Computed values

Q: What does DFT-r2SCAN give for La2CoCu (space group P4/mmm)?
A: The density of states at the Fermi energy is 0.79 per eV per atom.

Q: What does DFT-r2SCAN give for Ga1 La1 Ni1 (space group Pnma, no. 62)?
A: The density of states at the Fermi energy is 0.62 per eV per atom.

Q: What does DFT-r2SCAN give for B2 Hf1 V4 (space group Cmmm, no. 65)?
A: The density of states at the Fermi energy is 0.50 per eV per atom.

Q: What does DFT-r2SCAN give for Pt2 Rh1 S4 (space group Imma, no. 74)?
A: The density of states at the Fermi energy is 0.52 per eV per atom.

Q: What does DFT-r2SCAN give for B2 Pt3 (space group R-3c, no. 167)?
A: The density of states at the Fermi energy is 0.13 per eV per atom.

Q: What does DFT-r2SCAN give for Hf1 Si2 Ta2 (space group P4/mbm, no. 127)?
A: The density of states at the Fermi energy is 0.21 per eV per atom.

Task: estimate the DFT-r2SCAN result for Ba3 Si2 Zn3 (space group Cmcm, no. 63).
Answer: density of states at the Fermi energy 0.52 per eV per atom

Q: What does DFT-r2SCAN give for B2 NdTl?
A: The density of states at the Fermi energy is 0.61 per eV per atom.

Task: estimate the DFT-r2SCAN result for NbNi5Cu2 (space group I4/mmm).
Answer: density of states at the Fermi energy 0.43 per eV per atom

Task: estimate the DFT-r2SCAN result for Mn12 P7 Th2 (space group P-6, no. 174).
Answer: density of states at the Fermi energy 0.52 per eV per atom

Q: What does DFT-r2SCAN give for La2IrAu3Ga4 (space group P-4m2)?
A: The density of states at the Fermi energy is 0.48 per eV per atom.

Task: estimate the DFT-r2SCAN result for Mn2AsTe (space group P-6m2).
Answer: density of states at the Fermi energy 0.41 per eV per atom

Q: What does DFT-r2SCAN give for Ca1 Pt2 Si3 (space group C2/m, no. 12)?
A: The density of states at the Fermi energy is 0.21 per eV per atom.

Q: What does DFT-r2SCAN give for Ca3 Cu1 Si3 (space group C2/m, no. 12)?
A: The density of states at the Fermi energy is 0.23 per eV per atom.

Q: What does DFT-r2SCAN give for Zr2IrPd (space group P21/m)?
A: The density of states at the Fermi energy is 0.72 per eV per atom.

Q: What does DFT-r2SCAN give for Al1 Mg1 Zn1 (space group Imma, no. 74)?
A: The density of states at the Fermi energy is 0.36 per eV per atom.

Task: estimate the DFT-r2SCAN result for FeCo5Ga4 (space group P4/mmm).
Answer: density of states at the Fermi energy 0.26 per eV per atom

Q: What does DFT-r2SCAN give for Cu1 Fe1 Ni6 (space group P4/mmm, no. 123)?
A: The density of states at the Fermi energy is 0.74 per eV per atom.

Q: What does DFT-r2SCAN give for Ga1 In2 La6 (space group P-62m, no. 189)?
A: The density of states at the Fermi energy is 0.79 per eV per atom.

Q: What does DFT-r2SCAN give for Cu7Ag (space group C2/m)?
A: The density of states at the Fermi energy is 0.30 per eV per atom.

Q: What does r²SCAN+rVV10 give for Au1 Sb2 Sn1 (space group Cmmm, no. 65)?
A: The density of states at the Fermi energy is 0.44 per eV per atom.

Task: estimate the DFT-r2SCAN result for B3 Sn1 Ta4 (space group P6<sub>3</sub>/mmc, no. 194).
Answer: density of states at the Fermi energy 0.22 per eV per atom

Task: estimate the DFT-r2SCAN result for Cu1 Hf4 Ni1 (space group P4/mmm, no. 123).
Answer: density of states at the Fermi energy 0.62 per eV per atom

Task: estimate the DFT-r2SCAN result for Au4 Zn3 Zr1 (space group R-3m, no. 166).
Answer: density of states at the Fermi energy 0.40 per eV per atom

Task: estimate the DFT-r2SCAN result for Mn1 Pt6 Ru1 (space group C2/m, no. 12).
Answer: density of states at the Fermi energy 1.00 per eV per atom

Q: What does DFT-r2SCAN give for Cu1 Si1 Ta2 (space group Amm2, no. 38)?
A: The density of states at the Fermi energy is 0.39 per eV per atom.

Task: estimate the DFT-r2SCAN result for ordered LaNi<sub>2</sub>As<sub>0.5</sub>P<sub>1.5</sub> (space group P-4m2, no. 115).
Answer: density of states at the Fermi energy 0.38 per eV per atom

Task: estimate the DFT-r2SCAN result for In1 N1 Sc2 Zr1 (space group P4/mmm, no. 123).
Answer: density of states at the Fermi energy 0.49 per eV per atom

Task: estimate the DFT-r2SCAN result for A15 Cr<sub>3</sub>Si.
Answer: density of states at the Fermi energy 0.58 per eV per atom

Task: estimate the DFT-r2SCAN result for Fe6Zn2Al (space group C2/m).
Answer: density of states at the Fermi energy 0.52 per eV per atom

Task: estimate the DFT-r2SCAN result for Fe4 Pd1 Rh1 (space group F-43m, no. 216).
Answer: density of states at the Fermi energy 0.48 per eV per atom

Q: What does DFT-r2SCAN give for P1 Sc6 Sn2 (space group P-62m, no. 189)?
A: The density of states at the Fermi energy is 0.85 per eV per atom.